Calculated properties

formula; space group; case; functional; remark; result
gallium antimonide GaSb; R-3m; (10-11) facet, 11.1 Å thick film; r2SCAN; -; DOS near E_F (about ±0.2 eV) 0.406 states/eV per atom
Sr2InSn; Fm-3m; (110) surface, 5.6 Å film; r2SCAN; doubtful; DOS near E_F (about ±0.2 eV) 0.667 states/eV per atom
ZrCu2In intermetallic; Fm-3m; -; r²SCAN+SOC; -; "DOS near E_F (about ±0.2 eV) 0.313 states/eV per atom; average Fermi velocity 7.312 10⁵ m/s"
NbVMn2 intermetallic; P4/mmm; (110) facet, 6.2 Å thick film; PBEsol; doubtful; "DOS near E_F (about ±0.2 eV) 0.998 states/eV per atom; spin polarization P close to the Fermi level -29.75 %; largest on-site spin moment 1.463 μ_B"
Ca4PdIn intermetallic; C2/c; (001) facet, 11.2 Å thick film; HSE06; -; DOS near E_F (about ±0.2 eV) 0.470 states/eV per atom
HfTi2C2N(110) surface; I4mm; 8.8 Å thick film; MS-PBEl; -; DOS near E_F (about ±0.2 eV) 0.224 states/eV per atom
LaRhSiN; P4/nmm; -; r²SCAN+SOC; -; DOS near E_F (about ±0.2 eV) 0.331 states/eV per atom
MgTi2Mo intermetallic; P4/mmm; (110) facet, 4.5 Å thick film; WC; -; DOS near E_F (about ±0.2 eV) 1.129 states/eV per atom